First-principles data

| compound | space group | method | result |
|---|---|---|---|
| TaNb5Rh2 | P-4m2 | r²SCAN | closest Nb–Nb contact distance 2.56 Å; first-neighbor distance r(Ta–Nb) 2.58 Å; first-neighbor distance r(Ta–Rh) 2.87 Å |
| Sr2Cu3Ga5 | Ibam | r²SCAN | first-neighbor distance r(Cu–Ga) 2.50 Å; first-neighbor distance r(Sr–Ga) 3.20 Å |
| Tl4TeIF | P21/m | r2SCAN+rVV10 | first-neighbor distance r(Tl–F) 2.46 Å; first-neighbor distance r(Tl–Te) 3.18 Å; first-neighbor distance r(Tl–I) 3.50 Å |
| C18H15ClN2 | P-1 | r2SCAN+rVV10 | first-neighbor distance r(C–H) 1.08 Å; first-neighbor distance r(C–N) 1.28 Å; closest C–C contact distance 1.37 Å; first-neighbor distance r(C–Cl) 1.73 Å |
| LaPd4Pt2 | I4/mmm | r²SCAN | closest Pt–Pt contact distance 2.68 Å; closest Pd–Pd contact distance 2.77 Å; first-neighbor distance r(La–Pd) 2.82 Å |
| Ba2YbAg5S6 | C2/m | r²SCAN | first-neighbor distance r(Ag–S) 2.40 Å; first-neighbor distance r(Yb–S) 2.79 Å; first-neighbor distance r(Ba–S) 3.17 Å |
| Ni2RhPd | I4/mmm | r²SCAN | first-neighbor distance r(Ni–Pd) 2.60 Å; first-neighbor distance r(Ni–Rh) 2.60 Å |
| BiMgF5 | Immm | r²SCAN | first-neighbor distance r(Mg–F) 1.95 Å; first-neighbor distance r(Bi–F) 2.19 Å |
| Cs2AgCaF6 | P4/mmm | r²SCAN | first-neighbor distance r(Ag–F) 2.17 Å; first-neighbor distance r(Ca–F) 2.25 Å; first-neighbor distance r(Cs–F) 3.11 Å |
| Ba2La2Cu2Ti2O11 | P4/mmm | r2SCAN+U | first-neighbor distance r(Ti–O) 1.84 Å; first-neighbor distance r(Cu–O) 1.98 Å; first-neighbor distance r(La–O) 2.52 Å; first-neighbor distance r(Ba–O) 2.81 Å |
| CaAu2Zn2Ga2 | R-3m | r²SCAN | first-neighbor distance r(Au–Ga) 2.53 Å; first-neighbor distance r(Au–Zn) 2.64 Å; first-neighbor distance r(Ca–Ga) 3.17 Å |
| K2U3O8(IO3)4 | P-1 | r²SCAN | first-neighbor distance r(I–O) 1.79 Å; first-neighbor distance r(U–O) 1.80 Å; first-neighbor distance r(K–O) 2.72 Å |